| compound | space group | system | functional | remark | calculated bandgap energy [eV] | measured |
|---|---|---|---|---|---|---|
| BeMg3Te4 | P-43m, No. 215 | - | r2SCAN | - | 2.94 | - |
| SrMgO2 | P4/nmm, No. 129 | on the lattice of BaMgO2 | LDA | - | 2.50 | - |
| Be3Cd3Se2Te4 | P3m1, No. 156 | - | HSE06 | - | 1.16 | - |
| AgVO3 | R-3, No. 148 | - | LDA | - | 1.26 | - |
| Sc2GeTe | R3m, No. 160 | - | HISS | - | 0.00 | - |
| Zr3SiO8 | I-42m, No. 121 | - | GLLB-SC | - | 7.12 | - |
| SiC | Pmm2, No. 25 | - | GW (G₀W₀@r²SCAN) | - | 1.41 | SiC (3C): band gap = 2.3 eV (indirect; same value listed for 0 K and room temperature) |
| Ge2Si3C3 | Pm, No. 6 | - | r2SCAN | - | 0.00 | - |
| ordered WS0.5Te1.5 | Cm, No. 8 | - | rVV10 | doubtful: it relaxed to a cell whose proportions differ from the given one's by over 8% | 0.33 | - |
| Ba2Y2AgAuSe2Te4 | Amm2, No. 38 | - | DD-r²SCANH | - | 1.55 | - |
| ordered Cs0.5Li0.5I | P4/nmm, No. 129 | +3% uniaxial strain along [001] | GW (G₀W₀@r²SCAN) | - | 5.51 | - |
| Cs3TeO4F | P-43m, No. 215 | +3% biaxial strain in the (111) plane, other dimensions held | HSE06 | - | 4.99 | - |